DFT results

Q: What does HSE06 ΔSCF on r2SCAN+rVV10 geometries give for a Si atom (in C3H9Si; bonded to 3 C, and to Si of the surface) of the adsorbed product of the step SiMe3(NMe2) → SiMe3* + NMe2* on bare Si(100), with buckled dimers (p(2×2)) (coverage 0.85 per nm²) (remark: not checked against measurements; the product may have lower forms)?
A: The Si 2p3/2 binding energy minus that of Si coordinated by one N and 3 C in gas-phase N-(trimethylsilyl)dimethylamine is -0.93 eV.

Q: What does HSE06 ΔSCF on r2SCAN+rVV10 geometries give for a Si atom (bonded to 4 Cl, and to N of the surface) of intact adsorbed SiCl4 on (0001) face of beta-Si3N4 bearing 6.0 NH2 and 6.0 NH species per square nanometre (coverage 0.67 per nm²) (remark: not checked against measurements)?
A: The Si 2p3/2 core-level shift with respect to Si bound to 4 Cl atoms in gaseous SiCl4 is -2.85 eV.

Q: What does RPBE ΔSCF on r2SCAN+rVV10 geometries give for a Si atom (bonded to H and 3 Cl) of intact adsorbed SiHCl3 on bare Ru(0001) (coverage 0.99 per nm²) (remark: not checked against measurements; at best metastable, as a reacted form is lower)?
A: The ΔEB(Si 2p3/2) with Φ of the adsorbate-free surface added, referenced to the Si site bonded to H and 3 Cl in gaseous SiHCl3 is -1.67 eV.

Task: estimate the r2SCAN ΔSCF on r2SCAN+rVV10 geometries result for a Si atom (in Cl3Si; bonded to 3 Cl, and to O of the surface) of reacted SiCl4 (split into Cl3Si (on O) and Cl (on Si)) on dehydrated a-SiO2 (strained, exposed Si sites, 1.4 free OH nm⁻²) (coverage 0.69 per nm²) (remark: not checked against measurements; one small patch, and a learned potential made the glass; the surface is metastable, as it has a lower form; other products may be lower).
Answer: Si 2p3/2 core-level shift with respect to Si bound to 4 Cl atoms in gaseous SiCl4 -0.74 eV, Si 2p3/2 BE shift, initial-state part (reference: Si bonded to 4 Cl in gas-phase SiCl4) -0.19 eV and final-state component ΔE_final of the Si 2p3/2 shift from Si bonded to 4 Cl in SiCl4 gas -0.55 eV

Q: What does HSE06 ΔSCF on r2SCAN+rVV10 geometries give for a Si atom (in SiH2; bonded to 2 H, and to 2 O of the surface) of reacted SiH2I2 (split into SiH2 (on O), I (on Zn) and I (on In)) on amorphous InGaZnO4 with 6.9 OH groups/nm² (coverage 0.86 per nm²) (remark: not checked against measurements; one small patch, and a learned potential made the glass; the surface is metastable, as it has a lower form; other products may be lower)?
A: The Si 2p3/2 CLS (reference: Si bonded to 2 H and 2 I in SiH2I2 gas) is -2.10 eV.

Task: estimate the RPBE ΔSCF on r2SCAN+rVV10 geometries result for a Si atom (bonded to 2 N and 2 C) of intact adsorbed SiMe2(NMe2)2 on clean Mo(110) (coverage 0.89 per nm²) (remark: not checked against measurements; at best metastable, as a reacted form is lower; the hole is probably overscreened in this small cell).
Answer: core-level Si 2p3/2 binding-energy shift (relative to Si bonded to 2 N and 2 C in gaseous SiMe2(NMe2)2, after adding the adsorbate-free surface's work function) 0.64 eV

Q: What does HSE06 ΔSCF on r2SCAN+rVV10 geometries give for a Si atom (in SiH3; bonded to 3 H, and to O of the surface) of reacted trisilylamine (split into SiH3 (on O) and H6NSi2 (on Zr)) on pristine (-111) facet of m-ZrO2 (coverage 0.75 per nm²) (remark: not checked against measurements; other products may be lower)?
A: The shift in Si 2p3/2 binding energy from that of Si bonded to 3 H and N in SiH3(NSi2H6) vapor is -0.65 eV.

Task: estimate the PBEsol ΔSCF on r2SCAN+rVV10 geometries result for a Si atom (bonded to 2 H and 2 Cl) of intact adsorbed SiH2Cl2 on pristine α-Al2O3(0001) (coverage 0.73 per nm²) (remark: not checked against measurements; at best metastable, as a reacted form is lower).
Answer: Si 2p3/2 CLS (reference: Si bonded to 2 H and 2 Cl in SiH2Cl2 gas) -0.33 eV

Task: estimate the PBEsol ΔSCF on r2SCAN+rVV10 geometries result for a Si atom (in C3H7Cl2Si; bonded to C and 2 Cl, and to 2 O of the surface) of the adsorbed product of the step O-H* + Si(nPr)Cl3 → O-Si(nPr)Cl2* + HCl on hydroxylated monoclinic HfO2(-111) surface (2.3 terminal OH/nm², 2.3 bridging OH/nm²) (coverage 0.76 per nm²) (remark: not checked against measurements; the product may have lower forms).
Answer: core-level Si 2p3/2 binding-energy shift (relative to Si bonded to C and 3 Cl in gaseous Si(nPr)Cl3) -2.03 eV

Task: estimate the r2SCAN ΔSCF on r2SCAN+rVV10 geometries result for a Si atom (bonded to 4 I, and to Al of the surface) of intact adsorbed SiI4 on clean RuAl(110) (coverage 1.00 per nm²) (remark: not checked against measurements; at best metastable, as a reacted form is lower).
Answer: silicon 2p3/2 core-electron binding energy shift (ΔCEBE) from Si bonded to 4 I in gaseous SiI4, after addition of the work function of the surface without adsorbate -3.65 eV, initial-state Si 2p3/2 CLS vs Si bonded to 4 I in SiI4(g), after adding Φ of the adsorbate-free surface -1.45 eV and core-hole relaxation component of the silicon 2p3/2 binding energy shift relative to Si bonded to 4 I in an isolated SiI4 molecule, vacuum-aligned by adding the work function of the adsorbate-free slab -2.20 eV

Task: estimate the r2SCAN ΔSCF on r2SCAN+rVV10 geometries result for a Si atom (bonded to 2 H, and to 2 Cu of the surface) of intact adsorbed SiH2I2 on clean Cu(111) (coverage 1.14 per nm²) (remark: not checked against measurements; partly dissociated, with a bond stretched by over 18%; at best metastable, as a reacted form is lower).
Answer: Si 2p3/2 CLS (reference: Si bonded to 2 H and 2 I in SiH2I2 gas, adsorbate-free surface WF added) -3.01 eV, initial-state term of the Si 2p3/2 BE shift against Si with bonds to 2 H and 2 I in SiH2I2 vapour, after addition of the work function of the surface without the adsorbate -0.34 eV and final-state (screening) part of the Si 2p3/2 shift (relative to Si bonded to 2 H and 2 I in gaseous SiH2I2, after adding the adsorbate-free surface's work function) -2.67 eV